With CCSD(T)//ωB97X-D3(BJ), we obtain for the gas-phase ion-pair formation e⁻ + Mo(OEt) → Mo⁺ + OEt⁻ + e⁻ (remark: not checked against measurements) an Eth (thermochemical, 0 K) of 8.50 eV.